Computed values

formula & symmetry & method & result \\
\hline
Al$_2$NiY & Cmcm & r2SCAN & single-crystal elastic constant C44 68.2 GPa; single-crystal elastic constant C55 104 GPa; single-crystal elastic constant C66 56.5 GPa \\
AgK$_3$Se$_2$ & R$\bar{3}$c & r2SCAN+rVV10 & mean atomic volume 34.3 Å³ per atom \\